First-principles data

Compound & Symmetry & System & Theory & Remark & Surface energy σ [J/m²] \\
\hline
L12 Ni3Fe & No. 221 & (111) surface plane, 10.2 Å thick film & WC & doubtful: it includes the strain energy of another functional's geometry & 2.35 \\
CSi3 & No. 160 & (11-20) surface plane, 8.2 Å thick film & Tersoff (force field) & - & 0.89 \\
orthorhombic MgSiN2 & Pna21 & (100) surface, 8.0 Å film & PW91 & doubtful: it includes the strain energy of another functional's geometry & 1.84 \\
nisbite (NiSb2) & - & (010) surface plane, 6.3 Å thick film & LDA & doubtful: it includes the strain energy of another functional's geometry & 1.10 \\
TiCo2Al & No. 123 & (110) surface plane, 6.2 Å thick film & MACE-MPA-0 (machine-learned potential) & - & 1.89 \\
CaB6 & No. 221 & (110) surface plane, 8.8 Å thick film & rSCAN & doubtful: it includes the strain energy of another functional's geometry & 3.14 \\
Ca2ZnN2 & No. 139 & (110) surface plane, 10.0 Å thick film & r2SCAN & doubtful: it includes the strain energy of another functional's geometry & 0.68 \\
C49 TiSi2 & No. 63 & (100) surface plane, 3.5 Å thick film & PET-OMat-S (machine-learned potential) & - & 1.96 \\
Cr2CN & No. 164 & (0001) surface plane, 8.1 Å thick film & MACE-MPA-0 (machine-learned potential) & - & 1.28 \\
hexagonal WN & No. 187 & (11-20) surface plane, 14.3 Å thick film & WC & doubtful: it includes the strain energy of another functional's geometry & 2.21 \\
ThSiO4 & No. 141 & (110) surface plane, 7.6 Å thick film & LDA & doubtful: it includes the strain energy of another functional's geometry & 1.36 \\
Sc2AlN3 & No. 71 & (001) surface plane, 13.9 Å thick film & PET-OMat-S (machine-learned potential) & - & 2.51 \\
LaY3P4 & I4/mmm & (100) surface, 11.6 Å film & MACE-MPA-0 (machine-learned potential) & - & 0.74 \\
Y2Sc2Si3 & No. 187 & (11-20) surface plane, 4.7 Å thick film & CHGNet 0.3.0 (machine-learned potential) & - & 0.80 \\
Nb4CN2 & I4/mmm & (100) surface, 6.6 Å film & r2SCAN & doubtful: it includes the strain energy of another functional's geometry & 1.77 \\
MgHfN2 & No. 122 & (110) surface plane, 6.9 Å thick film & PBE & - & 1.75 \\